First-principles data

At the vdW-DF2 level, PtSiCSn (P3m1) shows an electronic density of states near the Fermi level (within about 0.2 eV) of 0.477 states/eV per atom.

According to LDA, lithium copper arsenide (Li2CuAs) (Fm-3m) (remark: without LO-TO splitting) has a maximum zone-center phonon frequency (no LO-TO splitting) of 406 cm-1.

At the MACE-MPA-0 (machine-learned potential) level, K2Te (Fm-3m) (+1% biaxial strain in the (110) plane) shows an E_strain of 0.779 meV atom⁻¹ and an average in-plane normal stress (+ tensile, − compressive) of 0.266 GPa.

According to PBEsol, O3-type VNaS2 (remark: not the ground state) has a ΔHf of -1.05 eV per atom.

At the r²SCAN+D3(BJ)-ATM level, a two-dimensional crystal of YSbTe2Se shows a calculated minimum direct band gap of 1.410 eV.

According to PBEsol, hafnium niobium titanium oxide (HfNbTi2O8) (Cmm2) has a net magnetization of 0.07 μB per atom.

According to r²SCAN, tin germanide (Sn5Ge3) (Cm) has a ΔHf of 0.06 eV per atom.

At the RPBE level, Pt2Si (I4/mmm) shows an electronic density of states near the Fermi level (within about 0.2 eV) of 0.253 states/eV per atom and an average Fermi velocity of 10.60 10⁵ m/s.